DFT results

KIrSe₂(112̄0) surface (No. 166), 7.7 Å slab by GGA-PBEsol -> computed Eg 0.35 eV
CuAgRhI₆ (No. 146) by HISS+SOC -> computed Eg 0.00 eV
Cu₂NiIn (No. 129) by HSE -> computed Eg 0.00 eV
ScCuIn(112̄0) surface (No. 194), 6.7 Å slab by HSE -> computed Eg 0.00 eV